{"compound": "TaW2B4", "space_group": "Immm", "method": "DFT (PBEsol)", "lowest zone-center optical phonon frequency (negative if imaginary) [cm⁻¹]": 130.7, "reflectivity at 589 nm [%]": 68.36, "refractive index at a wavelength of 589 nm": 2.690, "refractive index at a wavelength of 193 nm": 2.192}
{"compound": "ScB4P5", "space_group": "I-4", "method": "PET-MAD-S 1.6+D3(BJ) (machine-learned potential)", "arithmetic mean of the Voigt and Reuss shear moduli [GPa]": 46.36, "polycrystalline Young's modulus (Hill) [GPa]": 123.4, "elastic stiffness c11 [GPa]": 153.7, "elastic stiffness c12 [GPa]": 99.61, "elastic stiffness c13 [GPa]": 94.42, "elastic stiffness c33 [GPa]": 225.4}
{"compound": "Au2 Ba1 Se4 V1", "space_group": "I222", "system": "FM spin arrangement", "method": "DFT (LDA)", "magnetic moment [Bohr magnetons per atom]": 0.13}
{"compound": "Tl1 Y3", "space_group": "Pm-3m", "system": "(111) plane strained biaxially by -1.5%", "method": "SevenNet-0 (machine-learned potential)", "average volume per atom [A^3/atom]": 28.9}
{"compound": "Ca1 Se2 Y1", "space_group": "R-3m", "method": "DFT (PBEsol)", "DOS near E_F (about ±0.2 eV) [states/eV per atom]": 0.357, "average v_F [10⁵ m/s]": 6.443, "arithmetic mean of the Voigt and Reuss shear moduli [GPa]": 41.56, "polycrystalline Young's modulus (Hill) [GPa]": 103.5, "elastic stiffness c11 [GPa]": 121.1, "elastic stiffness c12 [GPa]": 33.41}
{"compound": "scandium(III) selenide", "space_group": "Fddd", "system": "uniaxial strain ∥ [001]: -1.5%", "method": "BEEF-vdW", "calculated energy band gap [eV]": 0.67, "experiment": "unstrained Sc2Se3 (Fddd): band gap 2.13 eV"}
{"compound": "Ti12CO3N2", "space_group": "Cmm2", "system": "at 10 GPa", "method": "HSE03", "DOS near E_F (about ±0.4 eV) [states/eV per atom]": 0.401}
{"compound": "Co2 Mo3 Pt3", "space_group": "Pmm2", "method": "MACE-MPA-0 (machine-learned potential)", "ΔH_f [eV/atom]": -0.06}
{"compound": "Cr3 Sb2 V3", "space_group": "R32", "system": "lattice fixed to that of V3Mo3Sb2", "method": "DFT (r2SCAN)", "remark": "doubtful", "average nearest-neighbor distance [Å]": 2.561, "average distance from the Cr site to its 14 nearest neighbors [Å]": 2.911}
{"compound": "Y2ScGaN4", "space_group": "Cmmm", "method": "DFT (r2SCAN)", "ΔH_f [eV/atom]": -1.44}
{"compound": "Hg1 Se1 Te1 Zn1", "space_group": "Pmm2", "method": "Stillinger-Weber (force field)", "B_0 [GPa]": 56}
{"compound": "Au1 Ba1 Ga1 Zn2", "space_group": "I4mm", "method": "DFT (r2SCAN)", "elastic stiffness c33 [GPa]": 78.85, "elastic stiffness c44 [GPa]": 26.46, "Poisson's ratio (Voigt–Reuss–Hill average)": 0.381, "v_L (polycrystal) [km s⁻¹]": 3.182, "v_t (polycrystal) [km s⁻¹]": 1.395, "Debye temperature derived from elastic moduli [K]": 166.8}
{"compound": "Fe2 Ni9 Pb1", "space_group": "P4/mmm", "system": "lattice fixed to that of Fe2Ni9Ge", "method": "DFT (PBEsol)", "elastic stiffness c13 [GPa]": 223.8, "elastic stiffness c33 [GPa]": 348.9, "elastic stiffness c44 [GPa]": 133.0, "highest spin moment of any atom [μ_B]": 2.798, "Poisson's ratio (Voigt–Reuss–Hill average)": 0.327, "v_L (polycrystal) [km s⁻¹]": 6.164}
{"compound": "Ga2 Mn2 Se5", "space_group": "P-3m1", "method": "DFT (LDA)", "remark": "not the ground state", "elastic stiffness c33 [GPa]": 63.43, "elastic stiffness c44 [GPa]": 13.86, "highest spin moment of any atom [μ_B]": 3.600, "magnetocrystalline anisotropy energy (positive for an easy axis) [meV per atom]": 0.052, "MCA energy density (+ easy axis, − easy plane) [MJ/m³]": 0.403, "orbital part of the moment on the most strongly magnetic element [μ_B]": 0.030}
{"compound": "Hf2 S2 Se4 Ta1", "space_group": "Cm", "method": "r²SCAN+D3(BJ)", "DOS near E_F (about ±0.2 eV) [states/eV per atom]": 0.402, "arithmetic mean of the Voigt and Reuss shear moduli [GPa]": 27.30, "polycrystalline Young's modulus (Hill) [GPa]": 66.20, "Poisson's ratio (Voigt–Reuss–Hill average)": 0.213}
{"compound": "C4H6O2", "space_group": "P2_1/c", "method": "rVV10", "reciprocal of the direction-averaged inverse hole effective mass [m_0]": 4.270}
{"compound": "Zr6Al2PN", "space_group": "C2/m", "method": "PET-OMat-S (machine-learned potential)", "remark": "without LO-TO splitting", "maximum zone-center phonon frequency (no LO-TO splitting) [cm⁻¹]": 509}
{"compound": "TiV3Co4Ge4", "space_group": "Pm", "method": "MACE-MPA-0 (machine-learned potential)", "arithmetic mean of the Voigt and Reuss shear moduli [GPa]": 63.39, "polycrystalline Young's modulus (Hill) [GPa]": 170.0, "Poisson's ratio (Voigt–Reuss–Hill average)": 0.341, "v_L (polycrystal) [km s⁻¹]": 5.879, "v_t (polycrystal) [km s⁻¹]": 2.888, "Debye temperature derived from elastic moduli [K]": 408.2}
{"compound": "Co2 Ga3", "space_group": "P-3m1", "system": "uniaxial strain ∥ [0001]: -1%", "method": "MS0", "DOS near E_F (about ±0.2 eV) [states/eV per atom]": 0.818}
{"compound": "Fe2 Mn6 Ni1 Sc3", "space_group": "R-3m", "method": "PBEsol+DMFT", "maximum long-time d-shell magnetic moment in the paramagnetic phase [μ_B]": 0.857, "largest equal-time local magnetic moment of any d shell [μ_B]": 2.177, "m*/m_band": 1.864}
{"compound": "WMn4Al", "space_group": "F-43m", "method": "PBEsol+SOC", "DOS near E_F (about ±0.2 eV) [states/eV per atom]": 1.354, "largest single-atom μ_orb (magnitude) [μ_B]": 0.006}
{"compound": "SrNdPd2As2", "space_group": "Imm2", "method": "HISS", "calculated energy band gap [eV]": 0.00}
{"compound": "Ba2 Nb1 O6 Sc1", "space_group": "Amm2", "system": "(010) plane strained biaxially by -4.5%", "method": "DFT (PBEsol)", "energy relative to the unstrained structure [meV per atom]": 59.29, "direction-averaged in-plane stress σ_ip (positive for tension) [GPa]": -16.12}
{"compound": "Ni1 Pd1 Sn1", "space_group": "P4/nmm", "method": "DFT (PBEsol)", "average volume per atom [A^3/atom]": 15.6}